Calculated properties

fcc Rh(111) / Ti-terminated C49 TiSi2(010) junction, sequence from the lowest layer up, 12:6 near-coincidence of surface cells, strains within 1.8%, 14° rotation between one crystal's close-packed rows and the next's / r2SCAN (remark: an idealized interface) / net Bader charge per unit area of the lower Rh: -5.3 e/nm² / upper-TiSi2 net Bader charge per unit area: 5.3 e/nm²